oxygen atom bound to the bare cobalt(0001) surface, areal density of adsorbates: 1.19 nm⁻² by RPBE => closest bonding distance of adsorbate O to surface Co 1.87 Å